Computed values

Hf2ZrTi3N6 (C2/m, #12) | hybrid DFT (HSE06) | density of states N(E) averaged over approximately E_F ± 0.4 eV: 0.316 states/eV per atom
PrPdSn (P-62m) | DFT-PBEsol | theoretical density: 9.143 g/cm³ | average nearest-neighbor distance: 2.885 angstrom | unit cell dimension a: 7.497 angstrom | unit-cell edge length c: 4.097 angstrom | average distance from the Pr site to its 11 nearest neighbors: 3.218 angstrom
In3P2 (R-3m, #166), in the unit cell of In3As2 | DFT (r2SCAN) | density of states N(E) averaged over approximately E_F ± 0.2 eV: 0.257 states/eV per atom
CsMgZnBO3Br2 (R3, #146) | PBE0 | calculated band gap: 6.24 eV
RbKZn2Sb2 (P-3m1) | revTPSS | E_f: -0.34 eV/atom
Al2GaB2P5 (Cm, #8), uniaxial strain ∥ [010]: +1.5% | hybrid DFT (HSE06) | volume per atom: 16.7 A^3/atom
Mg4CdZnSe6 (P2/m, #10) | PET-MAD-S 1.6 (machine-learned potential) | volume per atom: 20.7 A^3/atom
W3MoSe8 (P-6m2, #187), +1.2% equibiaxial strain in (0001) | rVV10 | volume per atom: 21.8 A^3/atom
CoAsO4 (C2/m, #12) | MACE-MPA-0+D3(BJ) (machine-learned potential) | volume per atom: 10.7 A^3/atom
Si2GeC (Cm) | DFT (r2SCAN) | E_f: 0.30 eV/atom
TaZrVN3 (P-6, #174) | r2SCAN+SOC | density of states N(E) averaged over approximately E_F ± 0.2 eV: 0.355 states/eV per atom
La2Al3Si (Pmm2, #25) | r2SCAN+D3(BJ) | volume per atom: 24.0 A^3/atom
Zr3Ni (P4/mmm, #123) | DFT-PBEsol | room-temperature resistivity: 42.6 μΩ·cm
Sb2O2S (P21/m, #11) | rVV10 | volume per atom: 21.2 A^3/atom
Co2STe (P-4m2, #115) | DFT-PBEsol | lowest zone-center optical phonon frequency (negative if imaginary): 62.72 cm⁻¹
Zn4SeS2Te (Cm), +3.6% uniaxial strain along [100] | Stillinger-Weber (force field) | volume per atom: 23.2 A^3/atom